Computed values

According to DFT (PBEsol), FeMo4S8 (F-43m) has a formation energy from the elements of -0.75 eV atom⁻¹.
At the PET-OMAD-S (machine-learned potential) level, GaIn3N4 (P3m1) shows a formation energy from the elements of -0.11 eV atom⁻¹.
At the PBE+U level, Gd2IrO6Zn (P21/c) shows a formation energy from the elements of -2.61 eV atom⁻¹.
According to DFT (PBE), TiAgCoAl (P4mm) has a formation energy from the elements of -0.28 eV atom⁻¹.